First-principles data

1. SrLaZn4 in P6/mmm: DFT (r2SCAN) Sr 4d partial density of states at the Fermi level per eV per Sr atom 0.86, La 5d partial density of states at the Fermi level per eV per La atom 1.80, La 4f partial density of states at the Fermi level per eV per La atom 0.20, Zn 3d partial density of states at the Fermi level per eV per Zn atom 0.009
2. Co6AlSi in P4/mmm: DFT (r2SCAN) Co 3d partial density of states at the Fermi level per eV per Co atom 0.42, Al 3p partial density of states at the Fermi level per eV per Al atom 0.21, Si 3p partial density of states at the Fermi level per eV per Si atom 0.22